Computed values

With LDA, we obtain for Al4PAsSb2 (space group P-4m2) a volume of 24.6 Å³/atom. With SOGGA11, we obtain for Ba4Mg2PtAuSn4 (space group Imm2) a volume of 35.7 Å³/atom.